low-density a-InGaZnO4 (ρ = 4.75 g/cm³), In atom (bonded to 5 O at 2.07 to 2.30 Å), quenched sample no. 5, free of defects by r2SCAN (remark: such values missed their lab check, which had only other elements; a learned potential made the glass) -> C_Q (e²qQ/h) of ¹¹⁵In -209 MHz, quadrupolar asymmetry 0.73